Simulation summary

1. Ga4AuCoSc2 [#38]: DFT (r2SCAN) reflectance (450 nm) 53 %, reflectance (550 nm) 52 %, reflectance (633 nm) 54 %, reflectance (650 nm) 54 %
2. AgGa3B4O12 [#155]: DFT (r2SCAN) resistivity times mean free path along worst axis 266 ×10⁻¹⁶ Ω m², spin polarisation of current -100 %
3. Y3WO7 [C2221]: r²SCAN+U effective density of valence states at 300 K 1.6e+20 per cm³, distance to the next valence band of its spin 0.19 eV, distance to the valence top of the other spin 1.59 eV
4. CuLa3Ge [#12]: DFT (r2SCAN) quadrupole coupling size (Ge) 11.9 MHz, highest NQR line (Ge) 1.94 MHz
5. NiCr3P6Te2O24 [P1]: r²SCAN+U bulk modulus 58 GPa
6. NiCo3V2 [#65]: DFT (r2SCAN) energy of formation -0.05 eV/atom
7. BiSnRh2 [#14]: DFT (r2SCAN) mean Bader basin volume (Rh) 18.9 Å³, mean Bader basin volume (Sn) 18.5 Å³, mean Bader basin volume (Bi) 21.9 Å³
8. La8As4PSe3 [#166]: r²SCAN+rVV10 energy of formation -2.05 eV/atom
9. Sn2Fr3Br7 [#139]: r²SCAN+rVV10 mean Bader basin volume (Fr) 46.3 Å³, mean Bader basin volume (Sn) 21.9 Å³, mean Bader basin volume (Br) 41.8 Å³
10. CrTa3S6 [P6322]: DFT (r2SCAN) log moment slope with log volume 1.20, hydrostatic bulk modulus 87.7 GPa
11. MgSc2N [#194]: DFT (r2SCAN) elastic constant (C11) 192 GPa, elastic constant (C12) 49.9 GPa, elastic constant (C13) 20.2 GPa, elastic constant (C33) 158 GPa, elastic constant (C44) 14.6 GPa
12. PdPt6B3 [P1]: DFT (r2SCAN) electrons per atom (filled shells, Pd 4d) 9.3, band centre from the Fermi level (filled shells, Pd 4d) -2.54 eV, electrons per atom (filled shells, Pt 5d) 8.9, band centre from the Fermi level (filled shells, Pt 5d) -3.85 eV, electrons per atom (filled shells, B 2p) 2.4, band centre from the Fermi level (filled shells, B 2p) -5.47 eV
13. GaSe2 [#2]: r²SCAN+SOC r2SCAN gap with the coupling 0.85 eV
14. Ca4AgAuN2 [Amm2]: DFT (r2SCAN) colour CIELAB (L*) 73, colour CIELAB (a*) -1, colour CIELAB (b*) 0.00, colour CIELAB (C*) 1
15. RhFeZr2 [#123]: r²SCAN+SOC magnetic anisotropy constant -0.28 MJ/m³, magnetic anisotropy energy -0.12 meV per magnetic atom, spin magnetisation 0.15 T
16. Rh6Ni5Cr [#65]: hybrid DFT (HSE06) computed band gap 0.00 eV